PBE run on ordered HfS0.5SeTe0.5, 2D sheet, -1.6% equibiaxial in-plane strain (remark: doubtful) finished: work function = 4.85 eV
r2SCAN run on Nb2Se2STe, sheet, +2% uniaxial strain in its plane, at right angles to a shortest lattice vector (remark: doubtful) finished: work function = 5.37 eV
PBEsol run on MoReSe4, sheet, on the lattice of MoReS4 finished: work function = 4.26 eV
RPBE run on nickel monotelluride (NiTe), 2D sheet, +1.2% equibiaxial in-plane strain finished: work function = 4.36 eV